DFT results

diamond cubic Si [Fd-3m], Au on Si's site next to B on Si's site, net spin 2 μB at charge 0 and 3 μB at charge -1 by HISS (remark: the spin is unsure; the pair isn't bound at some charges; such values missed their lab check) -> emission FWHM at 0 K for electron capture in charge state 0 0.11 eV